Calculated properties

1. rhombohedral indium gallium zinc oxide in R3m, Co atom occupying a Zn lattice site (Co_Zn): r2SCAN closest cobalt–oxygen distance, charge state +2 1.84 Å, Co dopant offset from the lattice site at q = +2 0.02 Å, closest cobalt–oxygen distance, charge state +1 1.88 Å, Co dopant offset from the lattice site at q = +1 0.10 Å, closest cobalt–oxygen distance, charge state 0 1.99 Å, Co dopant offset from the lattice site at q = 0 0.07 Å
2. magnesium aluminate spinel in Fd-3m, Co atom occupying a Mg lattice site (Co_Mg): r2SCAN closest cobalt–oxygen distance, charge state +1 1.87 Å, Co dopant offset from the lattice site at q = +1 0.00 Å, closest cobalt–oxygen distance, charge state 0 1.95 Å, Co dopant offset from the lattice site at q = 0 0.00 Å, closest cobalt–oxygen distance, charge state -1 1.90 Å, Co dopant offset from the lattice site at q = -1 0.18 Å